SrCaSn<sub>2</sub>O<sub>6</sub> [Imm2]
functional: hybrid DFT (HSE06)
cell volume per atom: 12.9 Å^3/atom

Ba<sub>3</sub>Ca<sub>2</sub>As<sub>4</sub> [C2/m]
functional: DFT (PBEsol)
K<sub>0</sub>: 33 GPa

ZrPdGe [P6<sub>3</sub>mc]
functional: DFT (r2SCAN)
cell volume per atom: 17.8 Å^3/atom

LaZrZnCd [I4/mmm]
functional: r2SCAN+SOC
formation energy per atom: -0.21 eV atom⁻¹